Computed values

crystal & symmetry & system & functional & formation enthalpy [eV atom⁻¹] \\
\hline
Rh2Sn6Ge & P-3m1 & no spin & r2SCAN & -0.20 \\